{"formula": "a free-standing (111) film of 10 cation layers cut from polar orthorhombic (Pca21) HfO2", "case": "polar axis c, bare", "xc": "r²SCAN+rVV10", "remark": "not checked against measurements", "interplanar spacing of cation planes 1 and 2, indexed from the surface the polarization points toward [Å]": 2.944, "interplanar spacing of cation planes 2 and 3, indexed from the surface the polarization points toward [Å]": 2.957, "interplanar spacing of cation planes 3 and 4, indexed from the surface the polarization points toward [Å]": 2.958, "interplanar spacing of cation planes 4 and 5, indexed from the surface the polarization points toward [Å]": 2.958, "interplanar spacing of cation planes 5 and 6, indexed from the surface the polarization points toward [Å]": 2.958, "interplanar spacing of cation planes 6 and 7, indexed from the surface the polarization points toward [Å]": 2.959}
{"formula": "unsupported ultrathin film of rutile-phase SnO2 (P42/mnm) consisting of 2 cation planes parallel to (110)", "case": "bare", "xc": "r²SCAN+rVV10", "remark": "not checked against measurements", "separation of cation layers 1 and 2 (layer 1 outermost, mean of the two faces) [Å]": 3.447}